At the r²SCAN level, He_i at the Lomer dislocation in Si (space group No. 227) (Burgers vector 1/2⟨110⟩, line along ⟨110⟩, glide plane (001), core structure: 5/7 ring, one defect per 15.4 Å of line) (remark: the crystal between the cell's cores is strongly sheared) shows a distance between He and its closest neighboring atom at the core, charge 0 of 2.77 Å, a Löwdin charge on He at the dislocation core in charge state 0 of 0.03 e, a distance r from the core center, most stable site, charge state 0 of 0.3 Å and a ΔV/V (Voronoi) of its most favorable site in the clean core (q = 0) of 5.0 %.
At the r²SCAN level, He interstitial at a threading edge dislocation in C1 Si1 (space group No. 186) (4H polytype, Burgers vector 1/3⟨11-20⟩, line along [0001], glide plane (1-100), lowest core structure found, one defect per 10.1 Å of line) shows a distance between He and its closest neighboring atom at the core, charge 0 of 1.80 Å, a Löwdin charge on He at the dislocation core in charge state 0 of 0.15 e, a distance r from the core center, most stable site, charge state 0 of 0.8 Å and a ΔV/V (Voronoi) of its most favorable site in the clean core (q = 0) of 25.6 %.